First-principles data

Q: What does HSE06 give for W5Ta4 (P-3m1)?
A: The density of states within about 0.2 eV of the Fermi energy is 0.600 states/eV per atom.

Q: What does HSE06 give for GaAl4Zn2Ba (Immm)?
A: The density of states within about 0.4 eV of the Fermi energy is 0.230 states/eV per atom.

Task: estimate the rev-vdW-DF2 result for the (11-20) surface of PbSn2Se2Te (P3m1) (4.3 Å film).
Answer: ionization potential (IP) 4.83 eV

Q: What does r²SCAN+SOC give for a neutral Sn monovacancy (V_Sn) (next to 3 Sc, 6 Sn and 3 Zr) in Sn2ZrSc3N2 (P3m1) (32-atom supercell, elemental reference states) (remark: doubtful: it includes the strain energy of another functional's geometry)?
A: The E_form is 2.18 eV.